Computed values

Li2CdSnS4 (I-42m), +3% biaxial strain in the (001) plane by DFT-r2SCAN => total (electronic + ionic) dielectric constant 8.1
Mg2Si2P2SbAs (P1) by r2SCAN+D4 (remark: doubtful) => total (electronic + ionic) dielectric constant 11.2
ordered SrSe0.75Te0.25 (I4/mmm), cell parameters taken from Ba4Se3Te by DFT-PBEsol => total (electronic + ionic) dielectric constant 21.5
half-Heusler lithium zinc arsenide, external pressure of 6 GPa by DFT-PBEsol (remark: doubtful) => total (electronic + ionic) dielectric constant 15.2; vs lab value: LiZnAs (zincblende, F-43m) at ambient pressure: static permittivity = 10
CrLu2O6 (I-42m) by DFT-r2SCAN => total (electronic + ionic) dielectric constant 12.2
MgCsSbCl6 (P312) by DFT-r2SCAN => total (electronic + ionic) dielectric constant 9.1
ZnCdMgO3 (P-3m1) by r2SCAN+D4 => total (electronic + ionic) dielectric constant 16.9
Mg3BeTeS3 (Cm) by DFT-r2SCAN => total (electronic + ionic) dielectric constant 9.0
ZnBeTeS (Pm) by DFT-r2SCAN => total (electronic + ionic) dielectric constant 9.4
AlAuS2 (C2/c) by DFT-r2SCAN => total (electronic + ionic) dielectric constant 11.6
AlCuSTe (Cc) by DFT-r2SCAN => total (electronic + ionic) dielectric constant 9.5
MgCa2Se3 (Cc) by DFT-PBEsol => total (electronic + ionic) dielectric constant 6.8
Rb2AcYTe4 (P2/m) by DFT-PBEsol => total (electronic + ionic) dielectric constant 13.1
CdCaAsH (P6_3mc), uniaxial strain ε = +1% along [11-20] by r2SCAN+D3(BJ) => total (electronic + ionic) dielectric constant 15.3
ordered Mg0.75Zn0.25Se (P-43m), external pressure of 10 GPa by DFT-PBEsol => total (electronic + ionic) dielectric constant 7.0
AlInSrTe2Se2 (Pnc2) by r2SCAN+D3(BJ)-ATM => total (electronic + ionic) dielectric constant 10.7
HfTiGe2O8 (I-4) by DFT-r2SCAN => total (electronic + ionic) dielectric constant 22.6
ordered In0.25Al0.75Sb (I-42m), biaxially strained by +2% in the (100) plane, cell otherwise fixed by DFT-r2SCAN (remark: doubtful) => total (electronic + ionic) dielectric constant 13.3
AlGaInAs3 (Cc) by DFT-r2SCAN (remark: doubtful) => total (electronic + ionic) dielectric constant 12.9
Bi2CdCaS4Br2 (C2/m) by DFT-r2SCAN => total (electronic + ionic) dielectric constant 31.7
AuGeAs (R3m) by DFT-PBEsol (remark: doubtful) => total (electronic + ionic) dielectric constant 15.0
lithium tantalate (C2/m) by DFT-PBEsol => total (electronic + ionic) dielectric constant 34.8; vs lab value: LiTaO3 (R3c): static permittivity = 44 (single crystal)
SnThLi2Se4 (P2/m) by DFT-PBEsol (remark: doubtful) => total (electronic + ionic) dielectric constant 33.8
Rb2PdH6 (Fm-3m), +1.6% uniaxial strain along [110], other dimensions held by DFT-r2SCAN => total (electronic + ionic) dielectric constant 5.5